DFT results

(100) FeLaGe3 surface (I4mm, #107), FeLaGe3 termination above FeLaGe3 by r2SCAN meta-GGA → outward relaxation of surface Ge atoms relative to the slab center 0.04 Å, outward relaxation of surface Fe atoms relative to the slab center -0.07 Å, outward relaxation of surface La atoms relative to the slab center -0.16 Å
(110) B20 cobalt monosilicide surface, Si termination above CoSi by r2SCAN meta-GGA → outward relaxation of surface Si atoms relative to the slab center -0.05 Å
(100) VBaAs2O8 surface (P21/c, #14), O termination above O, O and BaAs by r²SCAN+U → outward relaxation of surface O atoms relative to the slab center 0.06 Å
(11-20) Chevrel-phase Mo6YS8 surface, half a layer of S termination above half a layer of S and Mo by r2SCAN meta-GGA → outward relaxation of surface S atoms relative to the slab center 0.07 Å
CsSb2F7 (C2/c), (100) surface, ending in half a plane of F over SbF by r2SCAN meta-GGA → outward relaxation of surface F atoms relative to the slab center -0.33 Å
Y5Pt2Sb (I4/mcm), (110) surface, ending in half a plane of Y2Sb2 over 2 Y by r2SCAN meta-GGA → outward relaxation of surface Y atoms relative to the slab center 0.03 Å, outward relaxation of surface Sb atoms relative to the slab center -0.05 Å
Sc4Rh2Pd (R-3m), (10-11) surface, ending in Sc over Rh, Sc and Pd by r2SCAN meta-GGA → outward relaxation of surface Sc atoms relative to the slab center -0.07 Å
(010) Au2BaGeS4 surface (C2221, #20), Ba termination above 2 S by r2SCAN meta-GGA → outward relaxation of surface Ba atoms relative to the slab center -0.67 Å